Simulation summary

We ran PBE on a two-dimensional crystal of ZrSnS$_4$ and found that its minimum optical phonon frequency ω$_{min}$ at the Γ point (imaginary modes negative) is 28.94 cm-1. We ran MACE-MPA-0 (machine-learned potential) on orthorhombic HfNb$_3$O$_8$ (Cmmm, no. 65) and found that its minimum optical phonon frequency ω$_{min}$ at the Γ point (imaginary modes negative) is 75.44 cm-1. We ran r²SCAN on rhombohedral TlBiS$_2$ (R$\bar{3}$m, no. 166) (biaxial ε$_∥$ = +1.5%, (0001) plane) and found that its minimum optical phonon frequency ω$_{min}$ at the Γ point (imaginary modes negative) is 38.18 cm-1. We ran MACE-MPA-0 (machine-learned potential) on monoclinic Ge$_4$N$_4$OS (Cm, no. 8) and found that its minimum optical phonon frequency ω$_{min}$ at the Γ point (imaginary modes negative) is 89.79 cm-1.